Computed values

[optB88-vdW//r2SCAN+rVV10] amorphous Al₂O₃ with 7.2 OH per 100 Å² of surface, reaction [C2H5O]* + MoO2Cl2 → Cl* + [C2H5O]MoO2Cl at a full inhibitor layer of ethanol (bound by EtOH + OH* → C2H5O* + H2O; 5.4 per nm²), less one molecule per cell,, 1.11 nm² of surface per supercell (remark: not checked against measurements; one patch of a glass that a learned potential made; the slab has a lower form): transition-state energy (relative to the separated reactants) = -0.63 eV, activation barrier (from the adsorbed state) = 0.40 eV, reaction energy (from the separated reactants to the adsorbed products) = -0.90 eV, reaction energy (from the separated reactants to the separated products) = -0.28 eV
[r2SCAN+rVV10] clean Ru(0001), reaction [C2H3O2]* + HfCpCl3 → Cl* + [C2H3O2]Hf(C5H5)Cl2* (HfCpCl3 = trichloro(cyclopentadienyl)hafnium) at a full inhibitor layer of acetic acid (bound by AcOH → C2H3O2* + ½ H2; 7.6 per nm²), 1.57 nm² of surface per supercell (remark: not checked against measurements; a higher saddle may lie on the way): transition-state energy (relative to the separated reactants) = 1.92 eV, activation barrier (from the adsorbed state) = 2.37 eV